First-principles data

crystal & symmetry & functional & remark & calculated band gap [eV] \\
\hline
TlAgSe & P4/nmm, No. 129 & DD-RSH-CAM with spin-orbit coupling & - & 0.8 \\
LaN3 & C2/m, No. 12 & PBE & - & 0.0 \\
Ho(NO3)3 & P2_1/c, No. 14 & HSE06 & 4f levels left out & 5.4 \\
CsCaAlTe3 & Cmcm & DD-r²SCANH with spin-orbit coupling & - & 2.5 \\
SbS2 & C2/m & DD-RSH-CAM with spin-orbit coupling & - & 1.9 \\
germanium difluoride & P2_12_12_1, No. 19 & DD-r²SCANH with spin-orbit coupling & - & 6.9 \\
KCaBi & Pnma, No. 62 & an optimally tuned hybrid with spin-orbit coupling & - & 1.4 \\
germyl chloride & Cmc2_1, No. 36 & rev-vdW-DF2 & - & 4.4 \\